DFT results

PBEsol+SOC predicts that Fe3CoS4 (I-42m, no. 121) (remark: doubtful: it includes the strain energy of another functional's geometry) has a formation energy referenced to the P4/nmm phases of FeS and CoS of -37.12 meV/atom.